Simulation summary

[r2SCAN+rVV10] Ra2SrSe3 (space group P-3m1), electron self-trapping (remark: no self-trapped carrier was found): EST = 0.00 eV
[r2SCAN+rVV10] C16H14CuIN2S3 (space group P-1), electron self-trapping: EST = 0.06 eV, trap level below the conduction band edge = 0.29 eV, structural distortion energy ΔE_dist = 0.23 eV
[r2SCAN+rVV10] Cd3ZnSe4 (space group P-43m), self-trapped hole (STH) (remark: no self-trapped carrier was found): EST = 0.00 eV
[r2SCAN+rVV10] C22H34Cu2I2O4S4 (space group C2/m), self-trapped hole (STH): EST = 0.10 eV, Et − Ev = 0.24 eV, structural distortion energy ΔE_dist = 0.14 eV
[r2SCAN+rVV10] W2SeS3 (space group Pm), self-trapped hole (STH) (remark: no self-trapped carrier was found): EST = 0.00 eV
[r2SCAN] kyanite-type Al2GeO5 (space group P-1), self-trapped hole: EST = 0.68 eV, Et − Ev = 1.89 eV, structural distortion energy ΔE_dist = 1.21 eV, hopping energy barrier E_hop = 0.42 eV
[r2SCAN] MgGa2SiN4 (space group I-42m), self-trapped hole (STH): EST = 0.11 eV, Et − Ev = 0.70 eV, structural distortion energy ΔE_dist = 0.59 eV
[r2SCAN] CaP4O11 (space group Cmce), self-trapped hole (STH): EST = 1.38 eV, Et − Ev = 2.94 eV, structural distortion energy ΔE_dist = 1.56 eV